BiTe<sub>2</sub>Th<sub>3</sub> in P4/mmm; r2SCAN+rVV10; magnetic moment 0.00 μB/atom
Ba<sub>3</sub>NiO<sub>4</sub> in R3c; r2SCAN meta-GGA (remark: the magnetic order is undecided); magnetic moment 0.25 μB/atom
Sc2O in Fd-3m; r2SCAN meta-GGA; magnetic moment 0.00 μB/atom
MgN<sub>2</sub>Zr in I4<sub>1</sub>/amd; r2SCAN+rVV10; magnetic moment 0.00 μB/atom
Co<sub>3</sub>Ge<sub>5</sub>Tb<sub>2</sub> in Ibam; r2SCAN meta-GGA (remark: 4f moments left out); magnetic moment 0.09 μB/atom
monoclinic FeGeU; r2SCAN meta-GGA (remark: the magnetic order is undecided); magnetic moment 0.00 μB/atom
BaCo2N2 in I4/mcm; r2SCAN+rVV10 (remark: the magnetic order is undecided); magnetic moment 0.00 μB/atom
BaNb<sub>2</sub>O<sub>6</sub> in Pbam; r2SCAN meta-GGA; magnetic moment 0.00 μB/atom
Nb4V2Si5 in Ibam; r2SCAN meta-GGA; magnetic moment 0.00 μB/atom
wurtzite OZn in P6<sub>3</sub>mc; r2SCAN meta-GGA; magnetic moment 0.00 μB/atom [experiment: OZn (P63mc): saturation moment per atom = 0.0045 μB (298 K, defect-induced, 480 nm sputtered oxygen-tuned film; thicker films diamagnetic, SQUID magnetometry)]
AlIrSr<sub>2</sub> in R3m; optB86b-vdW; magnetic moment 0.00 μB/atom
O<sub>5</sub>Pr<sub>2</sub>Ti in Pnma; r2SCAN meta-GGA (remark: 4f moments left out); magnetic moment 0.00 μB/atom
Ag<sub>2</sub>F<sub>7</sub>Zr in C2/c; PBE0 (remark: the magnetic order is undecided); magnetic moment 0.10 μB/atom
YSc2N3 in P-3m1; HSE06 hybrid DFT; magnetic moment 0.00 μB/atom
AlN<sub>4</sub>Zr<sub>3</sub> in Pm-3m; r2SCAN meta-GGA; magnetic moment 0.00 μB/atom
Ag<sub>2</sub>GeTe<sub>4</sub>Zn in I-4; HSE06 hybrid DFT; magnetic moment 0.00 μB/atom
Na<sub>2</sub>PdSe<sub>2</sub> in Cmc2<sub>1</sub>; HSE06+D3; magnetic moment 0.00 μB/atom
Co<sub>2</sub>La<sub>3</sub>Sn<sub>6</sub>Tl in Cmmm; r2SCAN+rVV10 (remark: the magnetic order is undecided); magnetic moment 0.13 μB/atom
B<sub>2</sub>Fe<sub>2</sub>Sc in Cmmm; r2SCAN meta-GGA; magnetic moment 0.00 μB/atom
diopside (CaMgO<sub>6</sub>Si<sub>2</sub>); r2SCAN meta-GGA; magnetic moment 0.00 μB/atom
BiLa<sub>3</sub>O<sub>7</sub> in Cmcm; r2SCAN meta-GGA; magnetic moment 0.00 μB/atom
Ga<sub>2</sub>LiMgNi<sub>2</sub> in P-3m1; r2SCAN meta-GGA; magnetic moment 0.00 μB/atom
CoBe4 in I4/m; r2SCAN meta-GGA; magnetic moment 0.00 μB/atom
tetradymite (Bi<sub>2</sub>STe<sub>2</sub>); rev-vdW-DF2; magnetic moment 0.00 μB/atom